[DFT (r2SCAN)] GdMoC2 [Pnma]: net magnetic moment μ = 0.00 Bohr magnetons per atom
[DFT (r2SCAN)] Ba3LaSn2O9 [P-3m1]: net magnetic moment μ = 0.07 Bohr magnetons per atom
[DFT (r2SCAN)] NiPd3Cu2 [Cmmm]: net magnetic moment μ = 0.26 Bohr magnetons per atom
[DFT (r2SCAN)] CrAsSe [No. 198]: net magnetic moment μ = 1.00 Bohr magnetons per atom
[r2SCAN+U] Rb2CeMnO4 [P2/m]: net magnetic moment μ = 0.00 Bohr magnetons per atom
[r2SCAN+U] Sr2MnAlO6 [No. 225]: net magnetic moment μ = 0.40 Bohr magnetons per atom
[r2SCAN+rVV10] KCaNpBr6 [P-31c]: net magnetic moment μ = 0.00 Bohr magnetons per atom
[r2SCAN+U] CoAmO3 [No. 12]: net magnetic moment μ = 1.20 Bohr magnetons per atom
[DFT (r2SCAN)] Ce5Al [P6/mmm]: net magnetic moment μ = 0.00 Bohr magnetons per atom
[r2SCAN+rVV10] Ti2SbSe2 [No. 166]: net magnetic moment μ = 0.00 Bohr magnetons per atom
[DFT (r2SCAN)] CrFeCo14 [No. 123]: net magnetic moment μ = 1.55 Bohr magnetons per atom
[DFT (r2SCAN)] ZrTi3 [Pmmn]: net magnetic moment μ = 0.00 Bohr magnetons per atom
[r2SCAN+U] Bi2CoTiO6 [Pm]: net magnetic moment μ = 0.00 Bohr magnetons per atom
[DFT (r2SCAN)] TiFe2Co [F-43m]: net magnetic moment μ = 1.27 Bohr magnetons per atom
[r2SCAN+rVV10] MnTaS4 [No. 31]: net magnetic moment μ = 0.50 Bohr magnetons per atom
[r2SCAN+rVV10] Cr2VTe6 [No. 12]: net magnetic moment μ = 0.00 Bohr magnetons per atom